Computed values

Q: What does r2SCAN with HSE06 band edges give for antisite S on the Cd sublattice in magnesium cadmium sulfide (Mg2CdS3) [Fdd2]?
A: The (2+/+) double donor level above the valence band is 0.40 eV, the (2+/+) double donor level below the conduction band is 3.17 eV, the (+/0) donor level above the valence band is 1.10 eV, the (+/0) donor level below the conduction band is 2.48 eV, the (0/-) acceptor level above the valence band is 2.31 eV and the (0/-) acceptor level below the conduction band is 1.26 eV.